First-principles data

According to r2SCAN+SOC, indium phosphite [P6₃/m] has a valence-band spin splitting of 0.00 meV, a spin-splitting coefficient αVB of 0.00 eV Å, a conduction band spin-splitting energy of 0.00 meV and a conduction-band spin-splitting constant α of 0.00 eV Å.

According to r2SCAN+SOC, GeNb₂O₆ [Cc] has a valence-band spin splitting of 0.00 meV and a conduction band spin-splitting energy of 22 meV.

According to r2SCAN+SOC, Sr₃K₂I₈ [C2/m] has a valence-band spin splitting of 0.00 meV, a spin-splitting coefficient αVB of 0.00 eV Å, a conduction band spin-splitting energy of 0.00 meV and a conduction-band spin-splitting constant α of 0.00 eV Å.

At the r2SCAN+SOC level, AlSr₃SbO₇ [I4mm] shows a valence-band spin splitting of 0.00 meV and a conduction band spin-splitting energy of 0.00 meV.